First-principles data

r2SCAN predicts that a neutral O vacancy in Ca4Sn4O11 in P1 (O-rich) has a formation energy of 3.40 eV.

r2SCAN+U predicts that a neutral O vacancy in Li2CuCo2O6 in C2/m (O-rich) has a formation energy of 1.82 eV.

r2SCAN+rVV10 gives a neutral S vacancy in PbBi2S4 in Pnma (S-rich) a formation energy of 1.90 eV.

r2SCAN predicts that a neutral vacant Zn site (Va_{Zn}) in Sc₂ZnN in No. 63 (zinc-rich environment) has a formation energy of 1.97 eV.

r2SCAN+rVV10 predicts that a neutral vacant Te site (Va_{Te}) in BaLaCuTe₃ in No. 62 (tellurium-rich environment) has a formation energy of 3.67 eV.

r2SCAN gives a neutral vacant Fe site (Va_{Fe}) in Zr₂MnFe₃ in No. 194 (iron-rich environment) a formation energy of 2.88 eV.

r2SCAN predicts that a neutral vacant Zn site (Va_{Zn}) in CsZn₄P₃ in No. 123 (zinc-rich environment) has a formation energy of 1.41 eV.

r2SCAN predicts that a neutral vacant Te site (Va_{Te}) in Cu₂BeSiTe₄ in No. 82 (tellurium-rich environment) has a formation energy of 2.61 eV.

r2SCAN predicts that a neutral Y vacancy in Y2MgIr2 in Immm (Y-rich) has a formation energy of 3.63 eV.

r2SCAN gives a neutral vacant Pd site (Va_{Pd}) in PdCu₄ in No. 84 (palladium-rich environment) a formation energy of 1.62 eV.

r2SCAN predicts that a neutral vacant O site (Va_{O}) in Ag₅In₂O₆ in No. 162 (oxygen-rich environment) has a formation energy of 1.25 eV.

PBEsol gives a neutral vacant Ga site (Va_{Ga}) in Zr₃GaC₂ in No. 194 (gallium-rich environment) a formation energy of 2.43 eV.

r2SCAN gives a neutral vacant Li site (Va_{Li}) in Li₄OBr₂ in No. 139 (lithium-rich environment) a formation energy of 3.88 eV.

r2SCAN gives a neutral vacant Tb site (Va_{Tb}) in Tb₂MgIr₂ in No. 15 (terbium-rich environment) a formation energy of 3.75 eV.

r2SCAN predicts that a neutral vacant O site (Va_{O}) in ZnSn₃Nb₂O₉ in No. 8 (oxygen-rich environment) has a formation energy of 3.76 eV.

r2SCAN+rVV10 gives a neutral Te vacancy in K3Ag4Te4 in Pbam (Te-rich) a formation energy of 1.12 eV.

r2SCAN gives a neutral vacant O site (Va_{O}) in Hf₃GeO₈ in No. 121 (oxygen-rich environment) a formation energy of 4.41 eV.

r2SCAN predicts that a neutral vacant In site (Va_{In}) in BaPd₂In₃ in No. 63 (indium-rich environment) has a formation energy of 1.39 eV.

r2SCAN+rVV10 predicts that a neutral vacant N site (Va_{N}) in ordered ZnSn₀.₅Si₀.₅N₂ in No. 31 (nitrogen-rich environment) has a formation energy of 2.90 eV.

r2SCAN+rVV10 gives a neutral vacant Se site (Va_{Se}) in LaBiSe₃ in No. 62 (selenium-rich environment) a formation energy of 2.33 eV.

r2SCANh gives a neutral vacant Se site (Va_{Se}) in stannite-type CuZn₂InSe₄ (selenium-rich environment) a formation energy of 3.02 eV.

r2SCAN+U predicts that a neutral O vacancy in Sr2FeUO6 in P21/c (O-rich) has a formation energy of 4.24 eV.

r2SCAN gives a neutral La vacancy in La2Ni3Ir in R-3m (La-rich) a formation energy of 0.39 eV.

r2SCAN predicts that a neutral vacant Fe site (Va_{Fe}) in Fe₅Si in No. 164 (iron-rich environment) has a formation energy of 1.34 eV.